Q: What does transition-state theory on r2SCAN+rVV10 (no better than guessing on published processes) give for the initial uptake of tricarbonyl(trimethylenemethane)ruthenium after the inhibitor benzenethiol (100 Pa; a layer with a one-molecule gap in each cell wherever it stays) on bare TiN(100) versus amorphous SiO2 with 4.1 OH per nm² (precursor at 10 Pa) (remark: this method missed its lab check on sticking probabilities; first steps on ideal surfaces, not a film's selectivity; one patch of a glass that a learned potential made; the reference surface relaxed to a lower form; the slab has a lower form; this approach missed its lab check on selectivity; uptake on TiN(100) is rough)?
A: The log10 of the uptake rate on TiN(100) over that on SiO2 (150 °C) is -4.7.